At the r2SCAN meta-GGA level, Sn5Pb3O12 [P1] shows a formation energy from the elements of -1.3 eV/atom.

At the RPA@r2SCAN level, Hf2ZrC2 [R-3m] (remark: doubtful: it includes the strain energy of another functional's geometry) shows a formation energy from the elements of -0.9 eV/atom.

According to r2SCAN meta-GGA, Pb3ZnSTe3 [Amm2] has a formation energy from the elements of -0.5 eV/atom.

According to rVV10, HfNb2Se6 [P-31m] has a formation energy from the elements of -0.9 eV/atom.

At the SCAN level, HfTaAl4 [F-43m] shows a formation energy from the elements of -0.3 eV/atom.

At the r2SCAN meta-GGA level, tulameenite (FePt2Cu) shows a formation energy from the elements of -0.3 eV/atom.

According to r2SCAN meta-GGA, ScCuSnS3 [Ama2] (remark: doubtful: it includes the strain energy of another functional's geometry) has a formation energy from the elements of -1.1 eV/atom.

According to RPA@r2SCAN, HfTiB4 [P6/mmm] has a formation energy from the elements of -1.0 eV/atom.